Computed values

Crystal & Space group & Case & Functional & Magnetic moment [μB per atom] \\
\hline
O5 Pr2 S2 Sn2 & I4/mmm & in the unit cell of Pr$_{2}$Ti$_{2}$O$_{5}$S$_{2}$ & HISS & 0.4 \\